DFT results

DFT-r2SCAN run on Al2Li2O12Si3Ti (P2_1) finished: weighted surface energy γ̄ (Wulff shape) = 0.37 J m-2, percentage area of the main crystallographic form in the equilibrium habit = 83 %, flatness of the minimum-surface-energy crystal shape = 8.6
DFT-r2SCAN run on CsPt8Si8 (P4/m) finished: mass density = 9.77 g/cc, decomposition energy ΔE_d (compound minus competing phases) = 42 meV/atom, atomization energy per atom = 5.55 eV atom⁻¹, density of states at the Fermi energy = 0.18 per eV per atom
G0W0@r2SCAN run on monoclinic FOSc (P2_1/c), start: r²SCAN finished: lowest direct E_g^QP (G0W0 from r2SCAN) = 7.58 eV, ΔE_g (direct minus fundamental, G0W0 from r²SCAN) = 0.12 eV
DFT-r2SCAN run on Pd5Pb3 (C2/c), (100) surface finished: workfunction = 4.23 eV